Simulation summary

When ZrO2 in the monoclinic P21/c phase with cation-site fractions of 3.12% Gd and 3.12% Sc and a compensating O-site vacancy fraction of 1.56% (fully relaxed, single Zr30GdScO63 SQS) is calculated with r2SCAN+rVV10 (remark: not checked against measurements; 4f levels left out), the theoretical band-gap energy (counting any defect levels) is 3.98 eV.

When polar orthorhombic (Pca21) HfO2 with Y on 12.5% of the cation sites and compensating vacancies on 3.12% of the O sites ((111) film at +2% biaxial strain, one quasi-random Hf28Y4O62 cell, single domain, axis 1 the long one and 3 along the polarization as counted from fluorite) is calculated with DFT (LDA) (remark: not checked against measurements; the polar phase is strongly distorted; functionals disagree widely), the piezoelectric coefficient e33 is -0.49 C m⁻².

We ran optB88-vdW//r2SCAN+rVV10 on the reaction N-H* + MoOF4 → N-MoOF3* + HF on β-Si3N4(0001) with 6.0 OH and 6.0 NH per nm² (1.50 nm² cell) (remark: not checked against measurements; other bonds change too; the slab has a lower form) and found that its reaction energy from the separated reactants to the separated products is 0.06 eV.

We ran DFT-HSE06 on a single oxygen vacancy near the interface between (100)-oriented orthorhombic Hf0.5Zr0.5O2 and the amorphous SiO2 beneath it (5.7 Å into the orthorhombic Hf0.5Zr0.5O2 from interface 2, at a site bonded to 2 Hf + 1 Zr, Fermi level at the VBM of orthorhombic Hf0.5Zr0.5O2, against O2 molecules) (remark: one site in one model; a nearby site is lower; a lower state of another sort isn't counted; not checked against measurements) and found that its defect formation energy in charge state +1 is 2.40 eV.

When rock-salt titanium carbide is calculated with DFT-HSE06 (remark: not checked against measurements), the ρ₀λ figure of merit in the constant-mean-free-path approximation is 23.6 ×10⁻¹⁶ Ω m².

We ran r2SCAN-D4/SMD//B3LYP-D4 on the aqueous cleavage of the Si-N bond of Si(NH2)2-NH in the ring Si(NH2)2NH(SiH2NH)2 (a cluster model of silicon nitride) by acid hydrolysis with H3O⁺ (3 further explicit waters, etchant at 1 mol/L, associative path) (remark: this method missed its lab check) and found that its Gibbs energy ΔG at 25 °C of the third intermediate (an adduct) referenced to infinitely separated reactants is -59.7 kJ mol⁻¹, its ΔG(INT4) vs. separated reactants (adduct, 25 °C) is -4.9 kJ mol⁻¹, its free-energy difference at 25 °C (fifth intermediate, an adduct, minus separated reactants) is -18.0 kJ mol⁻¹, its TS6 Gibbs energy vs. free reactants (Si-N bond rupture, 25 °C) is -14.7 kJ mol⁻¹ and its free energy of the product complex with respect to the isolated reactants at 25 °C is -116.9 kJ mol⁻¹.

We ran PBE0-D3(BJ)//ωB97X-D3(BJ) on the gas-phase dissociative ionization e⁻ + InEt2(hmds) → InEt2 + hmds⁺ (rearranged) + 2 e⁻ (hmds: bis(trimethylsilyl)amido) (remark: not checked against measurements) and found that its 0 K thermochemical threshold energy is 9.12 eV.

We ran PBEsol ΔSCF on r2SCAN+rVV10 geometries on a C atom (bonded to 3 H and C) of intact adsorbed EtSH on bare W(110) slab (coverage 0.88 × 10¹⁴ cm⁻²) (remark: not checked against measurements; at best metastable, as a reacted form is lower; a charge-transfer final state, so the main line may lie higher) and found that its core-level C 1s binding-energy shift (relative to C bonded to 3 H and C in gaseous EtSH, after adding the adsorbate-free surface's work function) is -0.76 eV.

We ran LDA on r2SCAN+rVV10 geometries on Y in place of Hf at the 180° domain wall on (110) in polar orthorhombic (Pca21) Hf0.5Zr0.5O2 (with the tetragonal pattern reversed and the polar layers in register, cations ordered in planes that alternate along c, charge -1, defect at (0, 0, 0) of the non-polar parent's cell, one defect per 74 Å² of wall) (remark: not checked against measurements; uncorrected for its images' field, which can attract the wall) and found that its defect–wall interaction energy, with attraction counted as positive is 0.039 eV and its absolute energy difference between the two domains is 0.001 eV.

We ran RPBE//rev-vdW-DF2 on CCHCCHC adsorbed on the Ru (10-11) facet (remark: the same calculation in rev-vdW-DF2 missed its lab check) and found that its formation energy relative to CH4(g) and H2(g) is 6.34 eV.

We ran r2SCAN+rVV10 on the reaction O-Hf(NEtMe)3* + HCOOH → O-Hf(NEtMe)2(O2CH)* + HNEtMe (co-reactant's ligand exchange; following O-H* + Hf(NEtMe)4 → O-Hf(NEtMe)3* + HNEtMe; the grafted Hf is bonded to one O and one OH of the surface) on α-cristobalite SiO2(101) with single silanols (one OH per surface Si) at 4.9 per nm² (surface cell area 1.63 nm²) (remark: the saddle may be that of another motion) and found that its Bader charge of reacting Hf (TS) is 2.54 e, its Bader charge of reacting N (TS) is -1.26 e and its Bader charge of reacting H (TS) is 0.60 e.

When one Xe atom in amorphous sp² network of BN (at the diffusion-path bottleneck for a single cell, surrounding ring of 8 B and 8 N, nearest atom of the undisturbed glass 2.3 Å from the centre, closest gas–glass pair Xe–B at 2.69 Å) is calculated with rev-vdW-DF2 on r2SCAN+rVV10 geometries (remark: not checked against measurements; the glass is a bond-switching model), the percolation barrier for permeation through the glass, measured from the free gas is 4.08 eV and the energy barrier for diffusion along the easiest path through the glass (highest point minus lowest-energy site) is 3.29 eV.

We ran LAK ΔSCF on r2SCAN geometries on a Ga atom (neighbours O at 1.82, 1.88 and 1.88 Å; H at 1.64 Å; nearest metal Zn at 3.06 Å; 1.64 Å from the defect) at an O vacancy holding one H (charge +1; as H on metal; the missing O was bonded to 1 In, 1 Ga and 1 Zn; nearest metals Ga at 1.7 Å, Zn at 2.1 Å, In at 2.1 Å, In at 3.6 Å and In at 3.8 Å) in amorphous indium gallium zinc oxide with an atomic ratio of In:Ga:Zn = 2:1:1 (remark: not checked against measurements; a learned potential made the glass; without the cell's charged background, about 0.2 eV higher per unit of positive charge) and found that its Ga 2p chemical shift in binding energy, referenced to the average of all Ga sites in the defect-free film is 0.19 eV.

When an In atom (bonded to 5 O; 3.75 Å from the defect) at an O vacancy (charge 0; the missing O was bonded to 2 In and 1 Ga; nearest metals Ga at 1.7 Å, In at 1.9 Å, In at 2.7 Å, In at 3.5 Å and In at 3.6 Å) in amorphous InGaZnO4 is calculated with HSE06 on r2SCAN geometries (remark: such values missed their lab check, which had only other elements; a learned potential made the glass), the quadrupole coupling constant C_Q of ¹¹⁵In is -184 MHz.

We ran PBEsol on r2SCAN geometries on Sn on W's site in amorphous W2C (mean over sites) (remark: not checked against measurements; a learned potential made the glass) and found that its E_f of the substitutional defect relative to bulk Sn and bulk W is 1.97 eV.

We ran ωB97X-D3(BJ) on the homogeneous gas reaction in which MoOCl4 and SiH2I2 swap ligands to yield MoOCl3I and SiH2ClI and found that its r_Mo–I (new bond in product 1) is 2.63 Å, its Mo-I Mayer BO (bond formed, product 1) is 1.18, its Hirshfeld charge q(Mo) in the first product is 0.76 e, its new Si–Cl bond length in the second product is 2.04 Å, its Mayer bond order between the newly bonded Si and Cl atoms in the second product is 1.18 and its Si Hirshfeld charge (product 2) is 0.30 e.

We ran r2SCAN-D4//ωB97X-D3(BJ) on gaseous P(NH2)2 (name: diamidophosphorus) (remark: not checked against measurements) and found that its first vertical ionization energy is 6.83 eV, its adiabatic IP is 6.12 eV, its AEA is 0.17 eV and its vertical detachment energy of the anion is 0.59 eV.

When gaseous Si(vinyl)2 (name: divinylsilicon) is calculated with ωB97M-V//ωB97X-D3(BJ) (remark: not checked against measurements), the first vertical ionization energy is 8.19 eV, the adiabatic IP is 7.71 eV, the VEA is 0.70 eV, the AEA is 0.88 eV and the vertical detachment energy of the anion is 0.90 eV.

We ran transition-state theory on r2SCAN+rVV10 on (3-aminopropyl)triethoxysilane adsorbed on amorphous Al2O3 surface with an OH density of 7.2 nm⁻² (1.11 nm² surface unit cell) (remark: not checked against measurements; crowded by its periodic images; one patch of a glass that a learned potential made; the slab has a lower form) and found that its Arrhenius desorption activation energy of the intact molecule at 250 °C is 2.17 eV, its log10 of the frequency factor for molecular desorption in s⁻¹ at 250 °C is 21.3, its base-10 logarithm of the rate constant for desorption of the intact molecule in s⁻¹ at 150 °C is -4.6, its base-10 logarithm of the rate constant for desorption of the intact molecule in s⁻¹ at 250 °C is 0.4, its base-10 logarithm of the rate constant for desorption of the intact molecule in s⁻¹ at 350 °C is 3.7 and its base-10 logarithm of the rate constant for desorption of the intact molecule in s⁻¹ at 450 °C is 6.1.

We ran B3LYP-D4/C-PCM on the intermediate in the aqueous oxidation of the Si-H bond of Si(OSiH3)3-H (a cluster model of silicon's native oxide) by H2O2 with H3O⁺ (3 further explicit waters, etchant at 1 mol/L, its parts already together, multistep oxidation; at this point: adduct) and found that its Si-H bond distance (bond to the leaving group) is 1.469 Å.

We ran scalar-relativistic r2SCAN on an isolated pair of neutral Ca and Zn atoms (lowest electronic state found, classical scattering by the repulsive part of the potential, Ca striking Zn at rest, by laboratory energy) (remark: not checked against measurements) and found that its elastic stopping cross section at 161 eV is 262 eV Å², its elastic stopping cross section at 484 eV is 456 eV Å², its elastic stopping cross section at 1613 eV is 787 eV Å² and its elastic stopping cross section at 4839 eV is 1180 eV Å².

We ran r2SCAN with semicore states on a Zn atom (bonded to 4 O at 1.93 to 2.06 Å) in amorphous indium gallium zinc oxide with an atomic ratio of In:Ga:Zn = 3:1:1 (quenched sample no. 2, free of defects) (remark: such values missed their lab check; a learned potential made the glass) and found that its ⁶⁷Zn quadrupole coupling constant (C_Q) is 22.7 MHz.

When Te-substituted 4H-SiC (P63mc, 6.25% of Si atoms replaced, dopant density 3.0×10²¹ cm⁻³) (periodic neutral impurity centers of C1h symmetry, pseudo-cubic site with a first shell of 4 C, pristine r2SCAN lattice vectors, non-SOC calculation) is calculated with LAK on r2SCAN geometries (remark: not checked against measurements; its carriers are neither clearly free nor bound), the shift of the valence band maximum on doping, referenced to the host atomic cores is -0.128 eV, the valence-band-edge spectral weight after doping is 92 % and the VBM weight on Te is 2.4 %.

When a surface Co atom (bonded to 9 Co, and to Si of the adsorbate; level with the adsorbate-free surface's top heavy atom; one of 3 alike) beside reacted SiH2I2 (split into SiH (on Co), H (on Co) and 2 × I (on Co)) on bare Co(0001) (coverage 1.19 per nm²) is calculated with r2SCAN on r2SCAN+rVV10 geometries (remark: other products may be lower), the net Bader charge of the cobalt atom in the ground state is -0.13 e, the Bader atomic charge q(Co) in the core-hole final state, hole charge counted is -0.20 e, the Co atomic spin moment (ground state) is 1.65 μB and the spin magnetic moment localised on the cobalt site with the core-level vacancy present is 0.34 μB.